DFT results

With r2SCAN, we obtain for LaPdSn$_4$ (space group Cmcm) a ρ × λ (worst axis) of 41.6 ×10⁻¹⁶ Ω m². Calculations on Sr$_8$In$_2$Sn (space group C2/m) with r2SCAN yield a ρ × λ (worst axis) of 90.7 ×10⁻¹⁶ Ω m² and a current spin polarisation P of 86 %. Calculations on CaCu$_2$Al$_4$ (space group Pnma) with r2SCAN yield a ρ × λ (worst axis) of 31.7 ×10⁻¹⁶ Ω m². Calculations on DyAu2Si2 (space group I4/mmm, tetragonal) with r2SCAN yield a ρ × λ (worst axis) of 18.1 ×10⁻¹⁶ Ω m². Calculations on SrRuGe3 (space group P63/mmc) with r2SCAN yield a ρ × λ (worst axis) of 85.4 ×10⁻¹⁶ Ω m². With r2SCAN, we obtain for Sc2ZnGa3 (space group P3m1) a ρ × λ (worst axis) of 51.8 ×10⁻¹⁶ Ω m². With r2SCAN, we obtain for La$_2$Pd$_4$GaAs$_3$ (space group P$\bar{4}$m2) a ρ × λ (worst axis) of 24.8 ×10⁻¹⁶ Ω m². Calculations on SrPtGe$_2$ (space group Cmcm) with r2SCAN yield a ρ × λ (worst axis) of 44.0 ×10⁻¹⁶ Ω m². Calculations on La5GeTe4 (space group I4/m) with r2SCAN+rVV10 yield a ρ × λ (worst axis) of 22.2 ×10⁻¹⁶ Ω m². Calculations on NiIr$_3$ (space group P$\bar{6}$m2) with r2SCAN yield a ρ × λ (worst axis) of 13.1 ×10⁻¹⁶ Ω m². Calculations on LaAs2 (space group Cmce) with r2SCAN+rVV10 yield a ρ × λ (worst axis) of 494 ×10⁻¹⁶ Ω m². With r2SCAN, we obtain for CaZr4Ir5 (space group P4/mmm) a ρ × λ (worst axis) of 16.2 ×10⁻¹⁶ Ω m². With r2SCAN, we obtain for Ca$_2$LaNi$_8$Pt (space group R$\bar{3}$m) a ρ × λ (worst axis) of 19.4 ×10⁻¹⁶ Ω m² and a current spin polarisation P of 2 %. Calculations on Sc2Ir5AlSi2 (space group P4/mbm) with r2SCAN yield a ρ × λ (worst axis) of 81.4 ×10⁻¹⁶ Ω m². Calculations on Hf$_3$TaMn$_3$Fe$_5$ (space group P3m1) with r2SCAN yield a ρ × λ (worst axis) of 30.9 ×10⁻¹⁶ Ω m² and a current spin polarisation P of 14 %. Calculations on Sc$_3$TiIr$_4$ (space group P4/mmm) with r2SCAN yield a ρ × λ (worst axis) of 32.2 ×10⁻¹⁶ Ω m². Calculations on Ni$_5$Zn$_4$ (space group I4/mmm) with r2SCAN yield a ρ × λ (worst axis) of 14.3 ×10⁻¹⁶ Ω m² and a current spin polarisation P of 4 %. Calculations on Sc6PdAl3 (space group P21/m) with r2SCAN yield a ρ × λ (worst axis) of 47.7 ×10⁻¹⁶ Ω m² and a current spin polarisation P of -1 %. Calculations on Co2RhIr2 (space group Cmmm) with r2SCAN yield a ρ × λ (worst axis) of 23.8 ×10⁻¹⁶ Ω m². Calculations on TbRu2CP (space group Cmcm, orthorhombic) with r2SCAN yield a ρ × λ (worst axis) of 33.5 ×10⁻¹⁶ Ω m². With r2SCAN, we obtain for Sc$_3$Co$_3$Zn$_8$ (space group Immm) a ρ × λ (worst axis) of 22.8 ×10⁻¹⁶ Ω m² and a current spin polarisation P of 48 %. Calculations on Sr2CuAuP2 (space group P-6m2) with r2SCAN yield a ρ × λ (worst axis) of 634 ×10⁻¹⁶ Ω m². With r2SCAN, we obtain for Zr$_2$FeCu (space group P4/mmm) a ρ × λ (worst axis) of 10.7 ×10⁻¹⁶ Ω m² and a current spin polarisation P of 32 %. Calculations on Ru$_4$Ir$_5$ (space group I4/mmm) with r2SCAN yield a ρ × λ (worst axis) of 5.82 ×10⁻¹⁶ Ω m².